First-principles data

disordered RuO2 layer on Ru(0001), with 3.8 OH per nm² (a model of ruthenium's native oxide), carrying the product of O-H* + MoOF4 → O-MoOF3* + HF, reaction MoOF3* + H2 → MoHOF2* + HF, 1.57 nm² cell, gas at 10 Pa / transition-state theory on rev-vdW-DF2//r2SCAN+rVV10 (remark: not checked against measurements; its electronic state is in doubt; one patch of a glass that a learned potential made) / Ea(from adsorbed state, 250 °C) in the Arrhenius rate law 1.49 eV / log10 of the rate constant from the adsorbed state in s⁻¹ at 250 °C -4.3 / log10 kr (reverse reaction, kr in s⁻¹) at 250 °C 8.3 / log10 of the probability of reaction per gas-surface collision at 250 °C -17.1
clean Ru(0001), reaction Ru(tmm)(CO)3 → C7H5O3Ru* + H* (by C-H scission; Ru(tmm)(CO)3 = tricarbonyl(trimethylenemethane)ruthenium) at a full inhibitor layer of butylsilane (bound by SiH3(nBu) → SiC4H10* + H2; 6.3 per nm²), 1.57 nm² cell, gas at 10 Pa / transition-state theory on r2SCAN+rVV10 (remark: not checked against measurements; a surface atom is drawn up, over an unknown barrier; from a constrained structure, not a true saddle; the final products' energy is unknown; the reference layer relaxed to a lower form; with estimated vibrations) / common logarithm of the net per-site reaction rate in s⁻¹ at 150 °C, competition from other reactions ignored -97.7 / common logarithm of the net per-site reaction rate in s⁻¹ at 250 °C, competition from other reactions ignored -79.2 / common logarithm of the net per-site reaction rate in s⁻¹ at 350 °C, competition from other reactions ignored -66.7
bare Co(0001), H2O adsorbed on a full inhibitor layer of acetylacetone (enol) (bound by Hacac → C5H7O2* + ½ H2; 2.7 per nm²), 1.47 nm² cell / r2SCAN+rVV10 / shortest H–O distance between the molecule and the surface (H in the molecule, O in the surface) 2.04 Å / sum of the Bader net atomic charges over the adsorbed molecule -0.01 e
amorphous Ta2O5 with 4.7 OH per nm², carrying the product of O-H* + Ru(acac)3 → O-Ru(acac)2* + Hacac, H2 adsorbed, 1.27 nm² cell / transition-state theory on optB88-vdW//r2SCAN+rVV10 (remark: not checked against measurements; a structure isn't fully relaxed; one patch of a glass that a learned potential made; the slab has a lower form) / Arrhenius activation energy for molecular desorption (250 °C) 0.51 eV / log10 k_des (k_des in s⁻¹) for desorption of the intact molecule at 150 °C 9.1 / log10 k_des (k_des in s⁻¹) for desorption of the intact molecule at 250 °C 10.2 / log10 k_des (k_des in s⁻¹) for desorption of the intact molecule at 350 °C 11.0 / log10 k_des (k_des in s⁻¹) for desorption of the intact molecule at 450 °C 11.6
clean (100) surface of TiN, reaction [C2H5O]* + HfCl4 → Cl* + [C2H5O]HfCl3 at a full inhibitor layer of ethanol (bound by EtOH → C2H5O* + ½ H2; 6.7 per nm²), 1.78 nm² cell, gas at 10 Pa / transition-state theory on optB88-vdW//r2SCAN+rVV10 (remark: not checked against measurements; from a constrained structure, not a true saddle; the constraint may raise the top; with estimated vibrations) / log10 of the rate constant from the adsorbed state in s⁻¹ at 250 °C -6.1
amorphous WO3 with 4.1 OH per nm² (a model of tungsten's native oxide), carrying the product of O-H* + Ru(EtCp)(dmpd) → O-Ru(EtCp)* + Hdmpd, reaction Ru(EtCp)* + H2 → RuH(EtCp)* + H* (with that H on an atom that held the fragment), 1.46 nm² cell / HSE06-D3(BJ)//r2SCAN+rVV10 (remark: not checked against measurements; its electronic state is in doubt; one patch of a glass that a learned potential made; the precursor's own reaction is doubtful; the reference surface relaxed to a lower form) / transition-state energy relative to the separated reactants 0.99 eV / ΔEr for forming the adsorbed products from the non-interacting reactants 0.25 eV
amorphous SiO2 film surface with an areal OH density of 4.1/nm², reaction RuCpEt(CO)2 → Ru(C5H5)Et(CO)* + CO (RuCpEt(CO)2 = dicarbonyl(cyclopentadienyl)(ethyl)ruthenium) at a full inhibitor layer of acetic acid (bound by AcOH + OH* → C2H3O2* + H2O; 3.4 per nm²), 1.45 nm² cell / r2SCAN+rVV10 (remark: an unconfirmed saddle; one patch of a glass that a learned potential made; the slab has a lower form) / Bader charge on the reacting O atom in the transition state -1.67 e / Bader charge on the reacting Ru atom in the transition state 0.79 e / Bader charge on the reacting C atom in the transition state 1.20 e
hydroxylated m-HfO2(-111) (2.3 terminal OH/nm², 2.3 bridging OH/nm²), MoCl5 adsorbed, 1.31 nm² cell / r2SCAN+rVV10 (remark: not checked against measurements; includes a rearrangement of the surface) / energy change on adsorption of the intact molecule (negative if bound) -3.24 eV
Si(110) surface with each topmost Si atom capped by one hydrogen atom, tricarbonyl(trimethylenemethane)ruthenium adsorbed, 1.25 nm² cell, gas at 10 Pa / transition-state theory on r2SCAN+rVV10 (remark: not checked against measurements) / log10(equilibrium coverage) of the molecularly adsorbed species at 250 °C, as a fraction of sites and with reactions neglected -10.1
amorphous MoO3 with 4.1 OH per nm² (a model of molybdenum's native oxide), reaction Ru(EtCp)2 → C14H17Ru* + H* (by C-H scission; Ru(EtCp)2 = bis(ethylcyclopentadienyl)ruthenium) at a full inhibitor layer of butanethiol (bound by BuSH + OH* → C4H9S* + H2O; 4.1 per nm²), 1.46 nm² cell, gas at 10 Pa / transition-state theory on rev-vdW-DF2//r2SCAN+rVV10 (remark: not checked against measurements; a higher saddle may lie on the way; a surface atom is drawn up, over an unknown barrier; from a constrained structure, not a true saddle; its electronic state is in doubt; one patch of a glass that a learned potential made; the product can fall back, so it assumes a further step that takes 1 s; with estimated vibrations) / common logarithm of the net per-site reaction rate in s⁻¹ at 150 °C, competition from other reactions ignored -25.5 / common logarithm of the net per-site reaction rate in s⁻¹ at 250 °C, competition from other reactions ignored -23.3 / common logarithm of the net per-site reaction rate in s⁻¹ at 350 °C, competition from other reactions ignored -21.7
bare W(110), reaction Mo(CO)6 → Mo(CO)5* + CO* at a full inhibitor layer of aniline (bound by aniline → C6H6N* + ½ H2; 2.7 per nm²), 1.48 nm² cell, gas at 10 Pa / transition-state theory on r2SCAN+rVV10 (remark: not checked against measurements; from a constrained structure, not a true saddle; the top may be a constrained point on the way into the layer; with estimated vibrations) / common logarithm of the net per-site reaction rate in s⁻¹ at 150 °C, competition from other reactions ignored -1.0 / common logarithm of the net per-site reaction rate in s⁻¹ at 250 °C, competition from other reactions ignored -1.3 / common logarithm of the net per-site reaction rate in s⁻¹ at 350 °C, competition from other reactions ignored -1.5
clean TiSi2(001) with the C54 structure, reaction C4H7O* + H2O → butanal + OH* at a full inhibitor layer of butanal (bound by butanal → C4H7O* + H*; 3.8 per nm²), 1.57 nm² cell / RPBE//r2SCAN+rVV10 (remark: r2SCAN+rVV10 missed its lab check on layers' densities and losses; the slab has a lower form) / ΔEr for forming the adsorbed products from the non-interacting reactants -0.77 eV / ΔEr for non-interacting reactants going to non-interacting products -0.88 eV / gaseous product desorption energy -0.11 eV
amorphous Si3N4 with 4.3 NH2 and 4.3 NH per nm², reaction [C9H21NO3Si]H* + Hf(NMe2)4 → [C9H21NO3Si]Hf(NMe2)3* + HNMe2 (Hf(NMe2)4 = tetrakis(dimethylamido)hafnium) at a full inhibitor layer of (3-aminopropyl)triethoxysilane (bound by APTES → SiC9H22NO3* + H*; 1.7 per nm²), 1.16 nm² cell / ωB97M-V//r2SCAN+rVV10 (remark: not checked against measurements; an unconfirmed saddle; its edge-sharing tetrahedra may be unusually reactive; one patch of a glass that a learned potential made; the reference layer relaxed to a lower form; the slab has a lower form) / transition-state energy relative to the separated reactants -0.41 eV / activation energy Ea referenced to the adsorbed state 0.67 eV
amorphous Al2O3 film surface with an areal OH density of 7.2/nm², reaction O-H* + MoO2(acac)2 → O-MoO2(acac)* + Hacac (MoO2(acac)2 = bis(acetylacetonato)dioxomolybdenum) at a full inhibitor layer of aniline (bound by aniline + OH* → C6H6N* + H2O; 4.5 per nm²), less one molecule per cell,, 1.11 nm² cell / rev-vdW-DF2//r2SCAN+rVV10 (remark: not checked against measurements; a higher saddle may lie on the way; one patch of a glass that a learned potential made; the slab has a lower form; the top may be a constrained point on the way into the layer) / transition-state energy relative to the separated reactants 3.17 eV
clean Cu(111), reaction [C3H7O]* + HfCp(NMe2)3 → NMe2* + [C3H7O]Hf(C5H5)(NMe2)2 (HfCp(NMe2)3 = (cyclopentadienyl)tris(dimethylamido)hafnium) at a full inhibitor layer of isopropanol (bound by iPrOH → C3H7O* + ½ H2; 3.4 per nm²), 1.48 nm² cell, gas at 10 Pa / transition-state theory on r2SCAN+rVV10 (remark: not checked against measurements; an unconfirmed saddle; with estimated vibrations) / log10 of the pre-exponential factor for the reaction from the adsorbed state in s⁻¹ at 250 °C 12.7 / log10 of the rate constant from the adsorbed state in s⁻¹ at 250 °C -3.9
0.50 ML O/Mo(110) in the (2×1) phase (3-fold hollow sites), reaction [C6H5N]H* + Hf(NMe2)4 → [C6H5N]Hf(NMe2)3* + HNMe2 (Hf(NMe2)4 = tetrakis(dimethylamido)hafnium) at a full inhibitor layer of aniline (bound by aniline → C6H6N* + ½ H2; 3.9 per nm²), less one molecule per cell,, 1.82 nm² cell, gas at 10 Pa / transition-state theory on r2SCAN+rVV10 (remark: not checked against measurements; from a constrained structure, not a true saddle; with estimated vibrations) / common logarithm of the net per-site reaction rate in s⁻¹ at 150 °C, competition from other reactions ignored -16.5 / common logarithm of the net per-site reaction rate in s⁻¹ at 250 °C, competition from other reactions ignored -14.8 / common logarithm of the net per-site reaction rate in s⁻¹ at 350 °C, competition from other reactions ignored -13.6
hydroxylated m-ZrO2(-111) with 4.5 bridging OH/nm², tetrakis(dimethylamido)zirconium adsorbed on a full inhibitor layer of acetic acid (bound by AcOH + OH* → C2H3O2* + H2O; 4.5 per nm²), 1.33 nm² cell / rev-vdW-DF2//r2SCAN+rVV10 (remark: not checked against measurements) / energy change on adsorption of the intact molecule (negative if bound) -0.81 eV
Si0.5Ge0.5(100), with OH on each dimer's Si and H on its Ge, on alternate sides of the row, reaction Ru(tmm)(CO)3 → Ru(tmm)(CO)2* + CO (Ru(tmm)(CO)3 = tricarbonyl(trimethylenemethane)ruthenium) at a full inhibitor layer of (dimethylamino)trimethylsilane (bound by SiMe3(NMe2) + H* → SiC3H9* + C2H7N; 3.3 per nm²), 1.22 nm² cell, gas at 10 Pa / transition-state theory on r2SCAN+rVV10 (remark: not checked against measurements; from a constrained structure, not a true saddle; one random arrangement of the alloy; the final products' energy is unknown; with estimated vibrations) / common logarithm of the net per-site reaction rate in s⁻¹ at 150 °C, competition from other reactions ignored -70.7 / common logarithm of the net per-site reaction rate in s⁻¹ at 250 °C, competition from other reactions ignored -57.5 / common logarithm of the net per-site reaction rate in s⁻¹ at 350 °C, competition from other reactions ignored -48.5
bare TaN(100) (cubic, distorted), reaction aniline → NHPh* + H* (by N-H scission, on the surface's metal atoms), 1.54 nm² cell, gas at 10 Pa / transition-state theory on optB88-vdW//r2SCAN+rVV10 (remark: r2SCAN+rVV10 missed its lab check on sticking probabilities; a structure isn't fully relaxed; its electronic state is in doubt; the ideal slab's distortion is peculiar to this cell; with estimated vibrations) / log10 of the rate constant from the adsorbed state in s⁻¹ at 250 °C 1.7